DFT results

Compound & Space group & Case & Functional & Remark & Result \\
\hline
WTiS3Se & P3m1 & - & GFN1-xTB (tight binding) & - & bulk modulus B$_{0}$ 56 GPa \\
Bi1 Ge1 Sb1 Te4 & - & 2D sheet, +2% biaxial strain in its plane & HSE06 hybrid DFT & doubtful & electron affinity (EA) 4.67 eV \\
YSi$_{2}$NbO$_{8}$ & I$\bar{4}$ & -0.75% biaxial strain in the (100) plane & DFT (PBEsol) & - & mean atomic volume 9.8 Å^3/atom \\
SbVSe4 & P63/mmc & - & vdW-DF-C09 & - & average DOS within approximately ±0.4 eV of the Fermi level 0.633 states/eV per atom; spin polarization P close to the Fermi level 44.68 %; maximum site-projected spin moment 1.279 μ_B \\